Calculated properties

VASP (PBE) predicts that an isolated Sn atom in bulk Cu subjected to +0.7 GPa at 190 °C (remark: positive pressure is hydrostatic tension) has a vacancy–solute binding energy of 0.385 eV, an exchange activation energy of 0.372 eV, an overall activation energy for diffusion of solute atoms of 1.47 eV and a log10 impurity diffusivity [cm^2/s] of -18.05.
DFT (PBEsol) predicts that an isolated Sb atom in bulk Ag subjected to +0.6 GPa at 285 °C (remark: positive pressure is hydrostatic tension) has a vacancy–solute binding energy of 0.219 eV, an exchange activation energy of 0.503 eV and a relaxation volume of the impurity atom of 6.74 Å^3.
DFT (PBEsol) gives an isolated Bi atom in bulk Ag subjected to −0.8 GPa at 400 °C (remark: positive pressure is hydrostatic tension) a vacancy–solute binding energy of 0.275 eV and an attempt frequency Γ<sub>0</sub> of 1.87 THz.
VASP (PBE) predicts that an isolated Tl atom in bulk Ag subjected to −1.5 GPa at 620 °C (remark: positive pressure is hydrostatic tension) has a vacancy–solute binding energy of 0.189 eV, an exchange activation energy of 0.259 eV, an attempt frequency Γ<sub>0</sub> of 1.16 THz and a log10 impurity diffusivity [cm^2/s] of -10.01.
Our DFT code (LDA) gives an isolated Ga atom in bulk Cu subjected to +0.4 GPa at 550 °C (remark: positive pressure is hydrostatic tension) a vacancy–solute binding energy of 0.186 eV, an exchange activation energy of 0.547 eV and a log10 impurity diffusivity [cm^2/s] of -14.39.
Our DFT code (LDA) gives Tl in Cu at 350 °C and −1.5 GPa (remark: positive pressure is hydrostatic tension) a vacancy–solute binding energy of 0.492 eV, an exchange activation energy of 0.320 eV, a relaxation volume of the impurity atom of 11.8 Å^3 and a log10 impurity diffusivity [cm^2/s] of -16.63.
VASP (PBE) predicts that a dilute solid solution of antimony in copper at 265 °C has a vacancy–solute binding energy of 0.511 eV, an attempt frequency Γ<sub>0</sub> of 3.14 THz, an overall activation energy for diffusion of solute atoms of 1.40 eV and a log10 impurity diffusivity [cm^2/s] of -15.13.
Our DFT code (LDA) gives a dilute solid solution of tin in aluminum at 265 °C a vacancy–solute binding energy of 0.266 eV, an attempt frequency Γ<sub>0</sub> of 2.07 THz and a log10 impurity diffusivity [cm^2/s] of -11.49.